According to r2SCAN, a Zn atom (bonded to 4 O; 3.00 Å from the defect) at interstitial H (charge +1; as a hydroxyl; nearest metals Zn at 2.4 Å, Zn at 2.4 Å, Zn at 2.5 Å, Zn at 2.5 Å and In at 3.0 Å) in amorphous In-Zn oxide (In:Zn = 1:3) (remark: not checked against measurements; a learned potential made the glass; includes a lasting rearrangement of the glass; without the cell's charged background, about 0.2 eV higher per unit of positive charge; with the core hole its sign may differ) has an initial-state contribution to the Zn 1s binding energy shift from the average over Zn atoms in the defect-free film of -0.38 eV and a ΔEB(Zn 1s, initial state) with respect to the same site in the defect-free cell of -0.14 eV.
According to HISS, Fe_Ge in tetragonal GeO₂ (spin-polarized, total moment 4 μB at charge state 0 and 5 μB at charge state -1, not the lowest-energy structure but a metastable one at charge state 0) has a configuration coordinate displacement ΔQ for the 0/-1 transition of 1.30 amu^½ Å and a maximum atomic displacement between charge states 0 and -1 of 0.11 angstrom.
At the r2SCAN on r2SCAN+rVV10 geometries level, a vacuum-separated ZrO₂ (001) slab containing 6 cation planes and constructed from the tetragonal structure (space group P42/nmc) (indexed to lattice parameters 3.6, 3.6 and 5.2 Å, peroxo groups on both faces, from 2 added O per 26 Å² cell on each) (remark: not checked against measurements; the bare film is only metastable) shows a ΔE_rxn for bare film + O₂ → surface peroxide, per O added (negative if exothermic) of 0.431 eV.
At the r2SCAN + T-matrix and Boltzmann transport level, Ge_Zn in sphalerite ZnTe (neutral, defect concentration 1 × 10²⁰ cm⁻³) (remark: this method missed its lab check) shows a reduction in lattice thermal conductivity at 300 K of 59 % and a 1/κ_defective − 1/κ_pristine at 300 K of 80 m K/kW.
At the optB88-vdW//rev-vdW-DF2 level, the reaction Mo(CH2CHCH2)Cp(CO)2* + O* → Mo(CH2CCH2)Cp(CO)2* + OH* on Mo(111) (remark: the same calculation in rev-vdW-DF2 missed its lab check) shows an activation energy relative to the separately adsorbed reactants of 1.51 eV.
At the r2SCAN on HSE06 geometries level, N on O's site next to N on O's site in HfO2 (Pca21) (charge +3, spin 1/2, on the O site with 3 Hf at a mean 2.10 Å and the O site with 4 Hf at a mean 2.18 Å, about C1 symmetry, nucleus: N with 1 N at 1.17 Å and 3 Hf at 2.24 to 2.70 Å, part of the defect and with the most spin) (remark: the electron may be partly the host's own; in a test radical the isotropic part was over 25% off the all-electron value) shows an a_iso(¹⁴N) of 19.5 MHz and a dipolar hyperfine coupling T of ¹⁴N (A∥ = A_iso + 2T) of 24.9 MHz.
According to HSE06, Zn_Bi in rhombohedral Bi₂Se₃ (R3̄m) (remark: this method missed its lab check) has a most positive thermodynamically stable charge state of 0.00 e and a minimum stable charge state of -1 e.
At the r2SCAN ΔSCF on HSE06 geometries level, an O atom (bonded to 3 Hf at 2.01 to 2.04 Å; 2.2 Å from the defect's centre; 1.3 Å into the amorphous HfO2 from the SiO2/HfO2 interface nearest the channel's upper face) at an O vacancy (charge 0; 0.6 Å into the amorphous SiO2 from the SiO2/HfO2 interface nearest the channel's upper face) in a stack of HfO₂ on Si(110) with an interfacial SiO₂ layer (remark: atoms' shifts narrowly missed their lab check; one small model of the interface) shows an O 1s chemical shift relative to the same atom in the absence of the defect of 0.25 eV.
According to ωB97M-V//ωB97X-D3(BJ), the gas-phase reaction GaF₃ + CH₃SH → Ga(CH₃S)F₂ + HF (remark: this method missed its lab check on activation energies; the saddle lies below the separated products) has an enthalpic barrier at 298 K from infinitely separated reactants along the singlet reaction path of -42.9 kJ/mol.
At the optB88-vdW//rev-vdW-DF2 level, surface reaction Al(CH₃O)Cl* → AlCl* + CH₃O* over Al-terminated D0_23-ZrAl₃(110) (remark: the same calculation in rev-vdW-DF2 missed its lab check) shows an energy barrier for the surface reaction from the adsorbed initial state of 0.69 eV.
According to HSE06 on r2SCAN geometries, an O atom (bonded to 3 In and 1 Zn; 2.62 Å from the defect) at an O vacancy with one H 2.0 Å away (charge -1; as H on metal; the missing O was bonded to 3 In and 1 Zn; the metals nearest to the vacant site are Zn at 1.5 Å, In at 2.0 Å, In at 2.3 Å, In at 2.8 Å and In at 3.0 Å) in amorphous In-Zn oxide (In:Zn = 1:1) (remark: such values missed their lab check; a learned potential made the glass; it may ionize in a larger cell; metals trap two of the electrons, and in HSE06 such forms are almost never as stable as charge +1) has a ¹⁷O quadrupole coupling constant (C_Q) of -2.57 MHz.
According to HSE06, interstitial H in amorphous Sn-Zn oxide (Sn:Zn = 1:2) (Fermi level at the conduction band minimum, against ½H2) (remark: a learned potential made the glass; not checked against measurements) has a root-mean-square deviation of the formation energy from its site average, charge +1 of 0.21 eV.
At the r2SCAN level, diffusion of the Si vacancy along the coincidence interface of Si-terminated CoSi2(111) with Ti(0001) (7:12 surface cells in registry, relative rotation 10.9°, titanium strained by -2.2% and -2.2%) (remark: this method missed its lab check; an idealized interface; metastable, as the host can rebuild around the defect; the host has moments that may be an artifact; not relaxed in its magnetic state; the interface was relaxed in a higher electronic state) shows a migration barrier along [1̄01] of 1.60 eV, a migration barrier along [12̄1] of 1.60 eV, an excess migration barrier over bulk for the easiest direction of -0.31 eV and a migration barrier in the easiest direction minus the bulk's, plus the segregation energy of -1.11 eV.
According to ωB97M-V/SMD//B3LYP-D4, the Ge-Ge bond of Ge(GeH₃)₃-GeH₃, a cluster model of Ge, cleaved in water by acid hydrolysis with H₃O⁺ (adduct-free direct pathway, 1 M etchant, 3 added explicit waters) (remark: this method missed its lab check; ωB97M-V's barriers for Ge and SiGe are far above those from measured etch rates) has an effective activation Gibbs energy at 25 °C (maximum rise above the lowest preceding minimum, reactants included) of 193.5 kJ/mol, a log10 of the pseudo-first-order Eyring rate constant per bond in s⁻¹ at 25 °C and 1 mol/L etchant of -21.1 and a log_10 of the per-bond second-order Eyring rate constant (M⁻¹ s⁻¹) at 25 °C in the dilute limit of -21.1.
According to PBEsol on HSE06 geometries, Ag on Zn's site next to a vacancy of Zn in wurtzite ZnO (P63mc) (charge -2, spin 1/2, about Cs symmetry, nucleus: Ag with 4 O at 1.97 to 2.39 Å, part of the defect and with the most spin) (remark: transition-metal guests' couplings missed their lab check; the orbital term is left out, and may be large) has an a_iso(¹⁰⁷Ag) of -163 MHz and a ¹⁰⁷Ag dipolar hyperfine coupling T (A∥ = a_iso + 2T) of -20.7 MHz.
According to PBE0-D3(BJ)//ωB97X-D3(BJ), the gas-phase protolysis Ru(Me-amd)2(CO)2 + HCOOH → Ru(Me-amd)(HCOO)(CO)2 + HMe-amd (HMe-amd: N,N'-dimethylacetamidine, Me-amd: N,N'-dimethylacetamidinate) (remark: the same calculation in ωB97M-V missed its lab check on transition metals' reaction enthalpies) has a ΔH of reaction at 298 K of 11.4 kJ/mol.
At the r2SCAN on r2SCAN+rVV10 geometries level, a vacuum-separated HfO₂ (1̄11) slab containing 6 cation layers and constructed from the monoclinic structure (space group P21/c) (with 2 H2O taken up on each face, doped with 1 Si for Hf per 44 Å² cell, dopants in the outermost cation layer) (remark: not checked against measurements; includes a lasting rearrangement of the host; sensitive to the arrangement of H) shows a change in E_vac(dopant side) − E_vac(far side) due to doping of 0.88 eV.
According to HSE06 on r2SCAN geometries, an O atom (of a hydroxyl; neighbours In at 2.18 Å (which has 5 O), In at 2.21 Å (5 O); H at 0.970 Å; 0.97 Å from the defect) at interstitial H (charge -1; as a hydroxyl; nearest metals Ga at 2.3 Å, In at 2.5 Å, In at 2.5 Å, In at 2.8 Å and Ga at 3.1 Å) in amorphous In-Ga oxide (In:Ga = 1:2) (remark: such values missed their lab check; a learned potential made the glass; metals trap two of the electrons, and in HSE06 such forms are almost never as stable as charge +1; includes a lasting rearrangement of the glass) has a ¹⁷O quadrupole coupling constant (C_Q) of 7.35 MHz and a quadrupole asymmetry parameter η of 0.66.
At the HSE06-D3(BJ)//r2SCAN+rVV10 level, the etch step F2(g) → F (on a further Ge and a further Ge) + F (on the site's neighbour Ge), with the surface's Ge-Ge parted (the first reaction of F2 near the Ge-Ge back bond of (*Ge)2(*GeF)GeF) on F-terminated Ge(100)-(2×1) (one F per dimer atom) (1.28 nm² slab model) (remark: r2SCAN+rVV10 missed its lab check on barriers; another bond may react more easily) shows an activation energy from the adsorbed state of 0.10 eV, a TS energy relative to isolated reactants of 0.07 eV, a reverse activation barrier of 4.47 eV and an overall activation energy (maximum energy increase from any state to any subsequent state) of 0.10 eV.
At the r2SCAN level, an extra He atom in amorphous MoN (in one cell, at the highest saddle of the easiest endless path, with nearby atoms Mo 1.89, N 1.92, N 2.14, N 2.16, Mo 2.19, Mo 2.30, Mo 2.32 Å away, without zero-point energy) (remark: not checked against measurements; an unconverged hop may be higher; the chain of hops may not join up in DFT; for H in metallic glasses such barriers are mostly above the measured ones; a learned potential made the glass) shows an activation energy of permeation per atom, from He gas of 3.78 eV and a diffusion energy barrier of 3.06 eV.
At the r2SCAN ΔSCF level, a Ga atom (neighbours O at 1.84, 1.85 and 1.92 Å; H at 1.55 Å; nearest metal Ga at 2.99 Å; 1.55 Å from the defect) at an O vacancy holding one H (charge -1; as H on metal; the missing O was bonded to 1 In, 1 Ga and 1 Zn; nearest metals Ga at 1.7 Å, In at 2.2 Å, Zn at 2.4 Å, Zn at 3.1 Å and Zn at 3.2 Å) in amorphous indium gallium zinc oxide with an atomic ratio of In:Ga:Zn = 1:1:2 (remark: not checked against measurements; a learned potential made the glass; it may ionize in a larger cell; metals trap two of the electrons, and in HSE06 such forms are almost never as stable as charge +1; without the cell's charged background, about 0.2 eV higher per unit of positive charge) shows a XPS chemical shift ΔEb of the Ga 2p level relative to its mean in the defect-free film of -0.16 eV.
According to DD-r2SCAN + one-dimensional multiphonon theory with HSE06 coupling, F_C–C_Si in 4H-SiC (P6₃mc) (Si_h–C_k site pair, total magnetization 0 μ_B (q = +1) and 1 μ_B (q = 0)) (remark: may be a broken-symmetry spin state; the carrier changes its orbital on the way; one vibration describes it poorly; from an extrapolated curve; such values missed their lab check badly, and real capture can be far faster) has a hole capture cross section by direct multiphonon emission at 300 K for the defect in charge state 0 of 1.3e-19 cm².
At the PBEsol level, interfacial Ta in the Mo(110)/Si₃N₄(0001) coincidence interface (beta polymorph of Si₃N₄) (solute coverage 1 atom per 1.05 nm², 15:2 coincidence cell, 19.5° rotation, Si₃N₄ strained 3.6% and 1.5%) (remark: the same calculation in r2SCAN missed its lab check; an idealized interface, with no sites tried inside the Si3N4; the fracture surfaces are metastable; the parted face has a broken bond, near which the guest sits; includes a transfer of charge that parted faces wouldn't have) shows a ΔW_sep per solute atom (Rice-Wang), solute on the Si₃N₄ fracture surface, negative for embrittlement of -0.45 eV.
At the r2SCAN level, Beᵢ–Be_Ga in wurtzite GaN (charge +1, Cs symmetry, local vibrational mode: the 3rd highest of 10) (remark: may lie within the host's longitudinal optical band) shows a harmonic vibrational wavenumber of 763 cm⁻¹ and a harmonic vibrational frequency with one ¹⁴N atom 1.59 Å from the defect's Be replaced by ¹⁵N of 757 cm⁻¹.